At the r2SCAN level, a Cd substitutional on Ga in tetragonal GaNaGeO₄ [#82] (1 of 5 replaced) shows a lattice constant a of 5.007 Å, a lattice constant c of 8.202 Å, a mean distance from the doped site to its 4 nearest neighbours of 2.145 Å and a change in volume per atom of 3.222 %.

According to HSE06, a Ti substitutional on Nb (14-fold site) in orthorhombic GaNb₃C [#63] (1 of 18 replaced) has a substitution energy of -0.3 eV.

According to LDA, a neutral Sc-on-Cu antisite (site 3 of 3) in CaSc2Cu9 [C2/m] (36-atom cell) (remark: doubtful: the k-mesh, or the interpolation on it, may be too coarse) has a density of states within about 0.4 eV of the Fermi level of 0.645 states/eV per atom.

According to rSCAN, monoclinic Be₃Hg₂Se₃Te₂ [#8] has an onset of strong absorption (10 per μm) of 2.255 eV, a reflectance at 589 nm of 29.94 %, a refractive index at 589 nm of 3.387, an extinction coefficient at 589 nm of 0.305, a refractive index at 193 nm of 2.117 and an extinction coefficient at 193 nm of 2.329.

According to r2SCAN, Na substituting for Ga in wurtzite GaN [P63mc] (1 in 18) has a lattice constant a of 3.209 Å, a lattice constant c of 5.228 Å, a mean distance from the doped site to its 4 nearest neighbours of 2.226 Å and a change in volume per atom of 1.994 %.

At the HSE12s level, the (110) surface of La2CoPtGe4 [Amm2] (6.1 Å film) shows a work function of 3.9 eV.

At the r²SCAN+SOC level, a Cu substitutional on Pd in tetragonal AgPd₂V [#123] (1 of 16 replaced) shows a density of states within about 0.4 eV of the Fermi level of 0.803 states/eV per atom.

At the LDA level, a Nb substitutional on Ta in tetragonal FeTa₄P [#124] (1 of 16 replaced) (remark: doubtful: it includes the strain energy of another functional's geometry) shows a substitution energy of 0.0 eV.